Computed values

| crystal | space group | system | method | remark | result |
|---|---|---|---|---|---|
| Co(CO)* ⟶ Co* + CO* dissociation on the mixed Al/Co-terminated (110) facet of CoAl | - | - | rev-vdW-DF2 | this method missed its lab check; the program warned about an electronic state | activation barrier from the adsorbed reactant 0.06 eV |
| Zr5AlSn3 | No. 193 | geometry optimized at the r²SCAN level | HSE06 + Boltzmann transport with a constant mean free path | the same calculation in r2SCAN missed its lab check; so anisotropic that a polycrystal's value can lie far from the mean | ordinary weak-field Hall coefficient at 295 K (negative if electron-like) (field along a) -2.16 ×10⁻¹⁰ m³/C; ordinary weak-field Hall coefficient at 295 K (negative if electron-like) (field along c) -0.730 ×10⁻¹⁰ m³/C; ordinary weak-field Hall coefficient at 295 K (negative if electron-like) (averaged over directions) -1.68 ×10⁻¹⁰ m³/C |
| gas-phase reaction BMe2(vinyl) → BMe2 + vinyl | - | - | ωB97M(2)//PBE0-D3(BJ) | not checked against measurements | bond dissociation enthalpy at 298 K 482.7 kJ/mol |
| dissociative attachment of a free electron to OsOCl3 (gas phase, products OsOCl2⁻ and Cl) | - | - | r2SCAN-D4//ωB97X-D3(BJ) | not checked against measurements | thermochemical threshold energy at 0 K 0.58 eV |
| ZnInGaO4 | No. 160 | point defect H_i | DD-RSH-CAM | - | distance from the H atom to its nearest neighbour, O (charge +1) 0.95 Å |
| O3 on clean Rh(111) | - | non-dissociative adsorption, θ = 1.01 nm⁻² | rev-vdW-DF2 | at best metastable, as a reacted form is lower in r2SCAN+rVV10 | shortest bond from adsorbate O to surface Rh 1.97 Å |
| zircon-type HfSiO4 | - | nearest-neighbor N_O–H_i pair, charge -1, spin 1/2, about C1 symmetry, nucleus: O with 1 Si at 1.61 Å and 2 Hf at 2.18 Å, 2.18 Å from the atom with the most spin | PBEsol on HSE06 geometries | this charge is never the stable one; not a gapped ground state in this method | isotropic ¹⁷O hyperfine coupling a 5.13 MHz; axial ¹⁷O hyperfine coupling b (A∥ = a + 2b) -0.61 MHz; net spin on the atom (in its Voronoi cell) 0.026 electrons |
| MoSi2 | - | (4 3 -3) surface, C11b structure, unreconstructed, vicinal to (110) | r2SCAN+rVV10 on rescaled PBEsol geometries | not checked against measurements | work function 4.19 eV |
| perovskite compound SrZrO3 | - | (001)-oriented film under +1% biaxial strain, Pnma phase | PBEsol | not checked against measurements | strain energy relative to the stress-free cell 12.7 meV per formula unit; mean in-plane stress (positive if tensile) 2.9 GPa |
| cubic SiC (3C, F-43m) with 3.7% of the carbon atoms replaced by gallium (1.8×10²¹ cm⁻³) | - | without spin-orbit coupling, periodic arrangement of neutral dopant atoms, undoped bulk r2SCAN cell dimensions | LAK on r2SCAN geometries | not checked against measurements; the valence band edge is ill-defined | computed mean energy of the lowest minority-spin impurity band in the gap (above the valence band edge) 0.75 eV; computed bottom of the lowest minority-spin impurity band in the gap (above the valence band edge) 0.31 eV; computed top of the lowest minority-spin impurity band in the gap (above the valence band edge) 1.81 eV; filling of the lowest minority-spin impurity band in the gap 95 %; share on Ga of the lowest minority-spin impurity band in the gap 33 %; share on Ga's neighbors of the lowest minority-spin impurity band in the gap 30 % |
| Mo(110)/bcc-Ta(110) (coincidence interface, interfacial solute: N) | - | energetically preferred site, coverage of one solute per 0.63 nm², surface cells matched 9:8, misorientation 19.5°, Ta in-plane strains 1.1% and 1.1% | r2SCAN | an idealized interface, with no sites tried inside the Ta; an atom of the conductor has entered the other material | shortest N-Ta distance from the solute 1.98 Å; shortest N-Mo distance from the solute 2.39 Å; Bader charge of the N solute -1.78 e; Voronoi volume of the N solute 9.7 Å³ |
| Nb (bcc) Σ57[1-10](774) STGB | - | - | PBEsol | the same calculation in r2SCAN missed its lab check | grain boundary energy 1.321 J/m² |
| monoclinic HfO2 | No. 14 | nearest-neighbor F_i–H_i pair, spin magnetic moments of 0 and 1 μB in charge states 0 and -1, respectively | DD-r2SCAN | one charge is never the lowest (negative U); such values missed their lab check | relaxation energy (charge 0, from the geometry of charge -1) 1.08 eV; Huang Rhys factor (charge 0, from the geometry of charge -1) 28; effective phonon energy (charge 0, along the 0/-1 configuration coordinate) 32 meV; effective phonon energy (charge -1, along the 0/-1 configuration coordinate) 29 meV |
| NiCl2 (10-14) | - | reaction Ni* + Cl* + CH4(g) → Ni(CH3)* + HCl(g) at a top Ni atom (originally bonded to 5 Cl), surface unit cell of 1.44 nm² | RPBE//r2SCAN+rVV10 | not checked against measurements; another spin state is close in energy; its electronic state is in doubt | reaction energy of the ligand's uptake 2.37 eV |
| aqueous conversion of [Bi(C2H5O7P2)(OH)(H2O)4]⁻ (distorted pentagonal bipyramidal, singlet, ligand bound by 2 phosphoryl O, protonated at alcohol O and phosphoryl O) to [Bi(C2H5O7P2)(OH)(H2O)2]⁻ (octahedral, singlet, ligand bound by 1 alcohol OH and 2 phosphoryl O, protonated at coordinated alcohol O and phosphoryl O) | - | balanced by liquid water; ligand, in any protonation state: 1-hydroxyethane-1,1-diphosphonate | PBE0-D3(BJ)/SMD//B3LYP-D4 with no outer waters | not checked against measurements | standard Gibbs energy change at 25 °C 1.0 kJ/mol |
| amorphous In-Zn-O with In:Zn = 5:1 | - | O atom (bonded to 3 In; 3.64 Å from the defect) at an O vacancy holding one H (charge +1; as H on metal; the missing O was bonded to 4 In; nearest metals In at 2.0 Å, In at 2.2 Å, In at 2.8 Å, In at 3.0 Å and In at 3.6 Å) | LAK on r2SCAN geometries | such values missed their lab check; a learned potential made the glass | quadrupole coupling C_Q of ¹⁷O 3.34 MHz |
| clean Si(100)-p(2×2) with buckled dimers | - | Si atom (in Br3Si; bonded to 3 Br, and to Si of the surface) of reacted SiBr4 (split into Br3Si (on Si) and Br (on Si)), at a coverage of 0.85/nm² | r2SCAN ΔSCF on r2SCAN+rVV10 geometries | not checked against measurements; other products may be lower | core-level Si 2p3/2 binding-energy shift (relative to Si bonded to 4 Br in gaseous SiBr4) -2.57 eV; initial-state part of the Si 2p3/2 shift (relative to Si bonded to 4 Br in gaseous SiBr4) -0.69 eV; final-state (screening) part of the Si 2p3/2 shift (relative to Si bonded to 4 Br in gaseous SiBr4) -1.88 eV |
| CCHCH2CCCHCHC on Ir(111) | - | - | rev-vdW-DF2 | - | shortest bond from adsorbate C to surface Ir 1.94 Å; longest C-C bond length within the adsorbate 1.51 Å |
| heavily iodine-doped ZnO (P63mc, 2.78% of the oxygen replaced, 1.2×10²¹ dopant atoms/cm³) | - | without spin-orbit coupling, periodic arrangement of neutral dopant atoms, undoped bulk r2SCAN cell dimensions | TASK on r2SCAN geometries | not checked against measurements | Fermi level above the conduction band edge 1.135 eV |
| substitutional Cl at the O site in a-InGaZnO with In:Ga:Zn = 1:4:1 | - | O site, pre-defect bonds to Ga of 1.88/1.89/2.00 Å, E_F = E_C, vs. ½Cl2 and ½O2 | HISS | a learned potential made the glass; not checked against measurements; one site in one model; may include the glass's own relaxation; the ion has left its site, so it's more like an interstitial near a neutral vacancy; includes a lasting rearrangement of the glass | formation energy (charge -1) 3.41 eV |
| Sr-site-substituted SrTiO3 in the perovskite structure (1 Ba per 4 f.u.) | - | (111) film at -2% biaxial strain, space group Pm, pseudocubic axes a ≤ b ≤ c, single domain at 0 K and fixed strain | LDA | the same calculation in r2SCAN+rVV10 missed its lab check; functionals disagree on how polar it is; for one orientation of the dopants; the cell is polar, so this may be a frozen ferroelectric's response; omits the quantum motion that keeps real SrTiO3 non-polar | permittivity between fields of ±1 MV/cm (normal to the film) 249; polarization induced by 1 MV/cm (normal to the film, in the stiffer sense) 16.74 μC/cm²; energy density stored at 1 MV/cm (normal to the film, in the stiffer sense) 6.59 J/cm³ |
| the reaction SiI3OC(CH3)(CHC(CH3)(O))* → SiI2OC(CH3)(CHC(CH3)(O))* + I* on Si-terminated CoSi2(111) | - | - | RPBE//rev-vdW-DF2 | not checked against measurements; a lower, chelated state may have been missed | reaction energy (each species adsorbed separately) -1.31 eV |
| Si(nPr)(OMe)3 adsorbed on hydroxylated anatase TiO2(001), with 4.7 terminal OH per nm² | - | non-dissociative adsorption, θ = 0.78 nm⁻² | r2SCAN+rVV10 | not checked against measurements; the real surface's reconstruction is left out | adsorption energy (negative if bound) -1.74 eV |
| non-crystalline Ga2O3 | - | Ga atom (bonded to 4 O; 3.92 Å from the defect) at an O vacancy (charge 0; the missing O was bonded to 4 Ga; nearest metals Ga at 1.5 Å, Ga at 1.8 Å, Ga at 2.3 Å, Ga at 2.3 Å and Ga at 3.4 Å) | LAK on r2SCAN geometries | such values missed their lab check; a learned potential made the glass | quadrupole coupling C_Q of ⁷¹Ga -17.8 MHz |
| gas-phase reaction Ge(NMe2)(OiPr)3 → Ge(OiPr)3 + NMe2 | - | - | PBE0-D3(BJ) | not checked against measurements | bond dissociation enthalpy at 298 K 303.1 kJ/mol; reaction entropy at 298 K and 1 bar 207 J/(mol K) |
| the gas-phase abstraction Mo(PhEt)2 + H → Mo(cyclo[C(CH2CH2)CHCHCHCHCH])(PhEt) + H2 | - | PhEt: ethylbenzene | ωB97M-V//ωB97X-D3(BJ) | this method missed its lab check on activation energies | activation enthalpy at 298 K (from separated reactants, doublet path) 43.1 kJ/mol |
| gas-phase reaction Mn(MeCp)2 → Mn(MeCp) + MeCp | - | - | ωB97M-V//PBE0-D3(BJ) | not checked against measurements; a ground state's spin is unsure | bond dissociation enthalpy at 298 K 301.9 kJ/mol; Gibbs energy of reaction at 298 K and 1 bar 231 kJ/mol; Gibbs energy of reaction at 500 K and 1 bar 183 kJ/mol; Gibbs energy of reaction at 700 K and 1 bar 134 kJ/mol |
| aqueous cleavage of the Ge-Ge bond of GeH3-GeH3 (a cluster model of germanium) by F⁻ | - | 3 additional explicit water molecules, 1 M etchant, direct pathway without adduct formation | ωB97M-V/C-PCM//B3LYP-D4 | this method missed its lab check; ωB97M-V's barriers for Ge and SiGe are far above those from measured etch rates | Gibbs energy barrier at 25 °C (largest rise from the reactants or any minimum reached first) 142.1 kJ/mol; log10 of the Eyring rate per bond in s⁻¹ (25 °C, 1 mol/L of etchant) -12.1 |
| RhCl(PF3)2 + SiH2Cl2 → RhH(PF3)2 + SiHCl3 (gas-phase ligand exchange) | - | - | ωB97M-V//ωB97X-D3(BJ) | not checked against measurements | reaction enthalpy at 298 K -3.9 kJ/mol; Gibbs energy of reaction at 100 °C and 1 bar -4.4 kJ/mol; Gibbs energy of reaction at 200 °C and 1 bar -5.1 kJ/mol; Gibbs energy of reaction at 300 °C and 1 bar -6.0 kJ/mol; Gibbs energy of reaction at 400 °C and 1 bar -7.0 kJ/mol |
| the aqueous cleavage of the Si-O bond of Si(OH)F2-OSiH3 (a cluster model of SiO2) by H3PO4 | - | 3 further explicit waters, etchant at 1 mol/L, associative path | PBE0-D3(BJ)/SMD//B3LYP-D4 | this method missed its lab check; the change with temperature is unreliable | log10 of the Eyring rate per bond in s⁻¹ (80 °C, 1 mol/L of etchant) 4.0; log10 of the Eyring rate per bond in s⁻¹ (160 °C, 1 mol/L of etchant) 3.7 |
| one F atom on free-standing graphene with a single C vacancy | - | at the transition state for passing through | RPBE-D3(0) on r2SCAN+rVV10 geometries | - | net spin moment 1 μB |
| conversion of HCl and Si(NH2)(NHSiH3)3 to NH3 and SiCl(NHSiH3)3 in an aqueous medium | - | undissociated species, c = 1 mol/L, pure H2O as implicit solvent only | DLPNO-CCSD(T)/CBS//B3LYP-D4 plus ωB97M-V/SMD solvation | checked against only a few measurements | Gibbs energy of reaction at 25 °C -49.0 kJ/mol |